r²SCAN gives orthorhombic In4AlP5 (space group Imm2) a conduction-band effective mass of 0.11 mₑ.
SOGGA11 gives orthorhombic YTeBr (space group Pmmn) a conduction-band effective mass of 1.89 mₑ.